Computed values

ordered Si3.5Ge1.5C2 in R3m, external pressure of 1.5 GPa; rev-vdW-DF2; atomic volume: 14.1 A^3/atom
ordered Ta0.25Nb0.75P in C2; DFT (r2SCAN); atomic volume: 15.9 A^3/atom